Computed values

Task: estimate the PBEsol ΔSCF on HSE06 geometries result for the mean line of the regular Ge atoms inside the Si0.75Ge0.25 in a stack of SiO2/relaxed Si0.75Ge0.25(001) (remark: one small model of the interface; the alloy is an ordered stand-in).
Answer: difference of the Ge 2p binding energy from that of gaseous GeH4 (the solid's counted from the valence band maximum of Si0.75Ge0.25, and the gas's from the vacuum level) -7.59 eV

Task: estimate the PBEsol ΔSCF on HSE06 geometries result for the mean line of the regular Ge atoms inside the Ge in a stack of GeO2 on Ge(111) (remark: one small model of the interface).
Answer: difference of the Ge 2p binding energy from that of gaseous GeH4 (the solid's counted from the valence band maximum of Ge, and the gas's from the vacuum level) -7.20 eV